## SrCu3 [R-3m, rhombohedral], point defect Au_{Cu} (site 1 of 2), substitution level 1/24
DFT-r2SCAN results
average DOS within approximately ±0.4 eV of the Fermi level: 0.370 states/eV per atom

## Fe4CoPdNi2 [Pm, monoclinic], neutral point defect v_{Pd} (next to 2 Co, 8 Fe and 3 Pd), supercell of 48 atoms
DFT-PBEsol results
average DOS within approximately ±0.4 eV of the Fermi level: 0.876 states/eV per atom
spin polarization near the Fermi level: -55.55 %
total spin moment ms of the cell: 84.86 μB
highest spin magnetic moment among all atomic sites: 2.844 μB

## Sc8Si3Te4Se [R-3m, rhombohedral], neutral point defect v_{Sc} (next to 3 Si and 3 Te), supercell of 32 atoms
DFT-r2SCAN results
average DOS within approximately ±0.4 eV of the Fermi level: 0.322 states/eV per atom

## Sc2Ti2N3 [P-1, triclinic], point defect P_{N} (next to 3 Sc and 3 Ti), substitution level 1/15
DFT (LDA) results
average DOS within approximately ±0.4 eV of the Fermi level: 0.423 states/eV per atom

## TiPd6Bi [P4/mmm, tetragonal], neutral point defect v_{Bi}, supercell of 32 atoms
DFT-r2SCAN results
average DOS within approximately ±0.4 eV of the Fermi level: 0.487 states/eV per atom

## Hf6InN [R-3], neutral He interstitial, 32-atom cell
optB86b-vdW results
average DOS within approximately ±0.4 eV of the Fermi level: 0.775 states/eV per atom

## Ta3Bi2S6 [P63/mcm], neutral O interstitial, 44-atom cell
DFT-HSE06 results
average DOS within approximately ±0.4 eV of the Fermi level: 0.293 states/eV per atom

## A15 V3Ir, point defect Pt_{Ir}, 25% Pt substitution
DFT-PBEsol results
average DOS within approximately ±0.4 eV of the Fermi level: 0.904 states/eV per atom

## Hf2NbAl [P4/mmm, tetragonal], neutral point defect Al_{Hf}, supercell of 32 atoms
DFT-HSE06 results
average DOS within approximately ±0.4 eV of the Fermi level: 0.657 states/eV per atom

## Sc4SiTe3 [I4/mmm, tetragonal], point defect Se_{Te} (site 1 of 2), substitution level 1/15
DFT-HSE06 results
average DOS within approximately ±0.4 eV of the Fermi level: 0.362 states/eV per atom

## Sr2MgCu3As4 [C222, orthorhombic]
DFT-r2SCAN results
average DOS within approximately ±0.4 eV of the Fermi level: 0.142 states/eV per atom

## Mn2Rh2CoIrSi2 [P-4m2, tetragonal]
DFT-PBEsol results
average DOS within approximately ±0.4 eV of the Fermi level: 0.522 states/eV per atom
spin polarization near the Fermi level: -0.72 %
highest spin magnetic moment among all atomic sites: 3.459 μB
excess enthalpy over a mechanical mixture of F-43m MnRhCoSi and F-43m MnRhIrSi: 1.333 meV/atom

## C15 TaV2 [Fd-3m], Nb substituting for V, 1 in 16
MS-PBEl results
average DOS within approximately ±0.4 eV of the Fermi level: 1.207 states/eV per atom

## Hf3SSeTe4 [P3m1, trigonal], neutral point defect v_{Hf} (next to 3 S), supercell of 36 atoms
OFR2 results
remark: doubtful: the cell, or its vacuum, may be too small for this result
average DOS within approximately ±0.4 eV of the Fermi level: 0.209 states/eV per atom

## SnCo3Ge2 [P6/mmm, hexagonal], point defect In_{Sn}, substitution level 1/6
r²SCAN+SOC results
average DOS within approximately ±0.4 eV of the Fermi level: 0.493 states/eV per atom

## MgAuAg3 [C2/c, monoclinic], point defect Cu_{Mg}, substitution level 1/6
AM05 results
average DOS within approximately ±0.4 eV of the Fermi level: 0.265 states/eV per atom